DFT results

1. trigonal calcium magnesium nitride [P-3m1]: PET-OMAD-S (machine-learned potential) incompressibility 109 GPa
2. monoclinic NiCuAl2 [P2/m]: EAM (force field) (remark: doubtful: it relaxed to a cell whose proportions differ from the given one's by over 8%) incompressibility 85 GPa
3. hexagonal TaSiC2 [P63mc]: SevenNet-0 (machine-learned potential) incompressibility 198 GPa
4. KCaI3 [P4/mbm]: PET-MAD-S 1.6 (machine-learned potential) incompressibility 17 GPa